DFT results

compound, symmetry, case, method, remark, result
the gas-phase dissociative electron attachment e⁻ + S(NH2)2 → H2NS⁻ + NH2, -, -, ωB97M-V//ωB97X-D3(BJ), not checked against measurements, thermochemical threshold at 0 K 1.50 eV
cubic BAs, F-43m, "C on As's site, charge -1", DFT-PBEsol, "from a small supercell, whose images affect the defect strongly", C–B distance to the 4 nearest B neighbors 1.72 Å; C–B stretching force constant for the 4 nearest B neighbors 5.8 eV/Å²
"hydroxylated (101) surface of α-cristobalite SiO2, 4.9 OH nm⁻², all single silanols", -, "reaction O-HfI3* + H2O + H2O → O-HfI2(OH)* + HI + H2O (co-reactant's ligand exchange; following O-H* + HfI4 → O-HfI3* + HI; the grafted Hf is bonded to one O and one OH of the surface), 1.63 nm² surface cell", r2SCAN+rVV10, -, zero-point correction to the co-adsorption energy of both molecules before reaction 0.24 eV; zero-point energy correction to the reaction energy from the separated reactants to the separated products -0.08 eV
amorphous-phase TiO2, -, "reaction Ti-O + HF → Ti-F + H-O of one molecule with one Ti-O bond, final state of the reaction at one typical site: 2.17 Å bond, attacked Ti with 6 O neighbors, leaving O with 3 Ti neighbors, angles to the bond 102° and 112°", r2SCAN+rVV10, a learned potential made the glass; other bonds change too; the molecule splits at another bond first; the attacked bond doesn't fully break, leaving-group distance d(Ti–O_lg) at the attacked Ti 2.43 Å; distance of the molecule's fluorine atom from the attacked titanium atom 2.05 Å; separation between the incoming molecule's F and the transferred H 2.75 Å; leaving O–transferred H separation 1.00 Å